First-principles data

crystal  system  theory  remark  result
O-site F dopant in a-In$_{2}$O$_{3}$  O site with original O–In bond lengths of 2.12, 2.15, 2.17 and 2.47 Å, E$_{F}$ at the CBM, referenced to ½F$_{2}$ and ½O$_{2}$  DD-PBE0  a learned potential made the glass; not checked against measurements; one site in one model; includes a lasting rearrangement of the glass  E$_{form}$, charge state +1 -1.50 eV
interstitial-type H defect near the boundary of non-crystalline Y$_{2}$O$_{3}$ on non-crystalline SiO$_{2}$  3.9 Å inside a-SiO$_{2}$ from interface 1, coordinated by 1 O (q = +1) or 1 Si (q = -1), E$_{F}$ = E$_{V}$ of a-Y$_{2}$O$_{3}$, H$_{2}$ molecule reference  DFT-r2SCAN  one site in one model; not checked against measurements  E$_{form}$(q = +1) -0.79 eV; E$_{form}$(q = 0) 2.26 eV
atomic O adsorbate on the NiAl(100) surface with Al termination  -  optB88-vdW//rev-vdW-DF2  the same calculation in rev-vdW-DF2 missed its lab check  ΔE$_{form}$ (ref. H$_{2}$O(g) and H$_{2}$(g)) -2.02 eV
OH on Br-precovered Mo(321) (7.2 Br/nm²)  cell cross-section 1.11 nm^2  optB88-vdW//rev-vdW-DF2  the same calculation in rev-vdW-DF2 missed its lab check on clean surfaces  ΔE$_{form}$ (ref. H$_{2}$O(g) and H$_{2}$(g)) -1.26 eV; ΔE$_{ads}$ relative to the clean surface (positive = weaker adsorption) 0.60 eV
Si vacancy near the interface of a Hf$_{0.5}$Zr$_{0.5}$O$_{2}$/SiO$_{2}$ stack on Si(001)  1.7 Å into the Si from interface 1, upper (001) face of Si against SiO$_{2}$, site bonded to 4 Si, E$_{F}$ at the Si VBM, vs. Si  HISS  one site in one model; a nearby site is lower; a lower state of another sort isn't counted; the defect moves or rebonds away from this site; includes a wider rearrangement of the stack; not checked against measurements  E$_{form}$(q = +1) 3.22 eV
interstitial H near the interface of HfO2 on Ga-terminated GaAs(001)  5.4 Å into the GaAs from interface 2, the lower cation-terminated (001) face of GaAs against HfO2, bonded to 1 As + 1 Ga at charge +1, bonded to 1 Ga at charge -1, Fermi level at the VBM of GaAs, against H2 molecules  DFT-r2SCAN  one site in one model; its depth differs with its charge; not checked against measurements  E$_{form}$(q = -1) 2.16 eV
tmm adsorbed on Hf/N-terminated HfN(100)  tmm: trimethylenemethane  rev-vdW-DF2  this method missed its lab check  ΔE$_{form}$ (ref. CH$_{4}$(g) and H$_{2}$(g)) 2.35 eV
SiH$_{2}$Cl adsorbed on (100)-oriented, Co/Si-terminated CoSi after prior adsorption of 4.3 PF$_{3}$ per nm²  cell cross-section 1.17 nm^2  r²SCAN+rVV10//rev-vdW-DF2  the same calculation in rev-vdW-DF2 missed its lab check on clean surfaces; the slab's lower magnetic state isn't used  E$_{f}$ [SiH$_{4}$(g)/HCl(g)/H$_{2}$(g) reference] -1.83 eV; ΔE$_{ads}$ relative to the clean surface (positive = weaker adsorption) 0.71 eV
CH adsorbed on (110)-oriented, Al/Co-terminated CoAl after prior adsorption of 3.3 Al(CH$_{3}$) per nm²  cell cross-section 0.91 nm^2  r²SCAN+rVV10//rev-vdW-DF2  the same calculation in rev-vdW-DF2 missed its lab check on clean surfaces; the slab's lower magnetic state isn't used  ΔE$_{form}$ (ref. CH$_{4}$(g) and H$_{2}$(g)) 0.88 eV; ΔE$_{ads}$ relative to the clean surface (positive = weaker adsorption) -0.02 eV
H_i near the nitrided SiO$_{2}$/4H-SiC(11$\bar{2}$0) interface  4.9 Å into the amorphous SiO2 from interface 2, bonded to 1 O at charge +1, bonded to 1 Si at charge -1, Fermi level at the VBM of 4H-SiC, against H2 molecules  DFT-HSE06  one site in one model; its depth differs with its charge; not checked against measurements  E$_{form}$(q = -1) 4.01 eV
OH adsorbed on the (111) face of iridium already covered with 1.9 cyclopentadienyl ligands per square nanometer  cell cross-section 1.61 nm^2  r²SCAN+rVV10//rev-vdW-DF2  the same calculation in rev-vdW-DF2 missed its lab check on clean surfaces; the layer has a lower arrangement that the search missed  ΔE$_{form}$ (ref. H$_{2}$O(g) and H$_{2}$(g)) 0.01 eV
single H atom on the (110) facet of RhAl terminated by both Al and Rh, precovered with 11.9 H per square nanometre  cell cross-section 1.01 nm^2  rev-vdW-DF2  this method missed its lab check on clean surfaces  H$_{2}$(g)-referenced formation energy -0.12 eV; ΔE$_{ads}$ relative to the clean surface (positive = weaker adsorption) 0.38 eV